Computed values

(CH3)3CNH adsorbed on Si-terminated tetragonal WSi2(112) was studied in optB88-vdW//rev-vdW-DF2 (remark: the same calculation in rev-vdW-DF2 missed its lab check), where its formation energy (against CH4(g), NH3(g) and H2(g)) equals 1.21 eV.